First-principles data

[r²SCAN] BaCaPd2As2 (space group P-3m1): shortest Pd–As bond length = 2.48 Å, shortest Ca–Pd bond length = 3.18 Å, shortest Ba–As bond length = 3.45 Å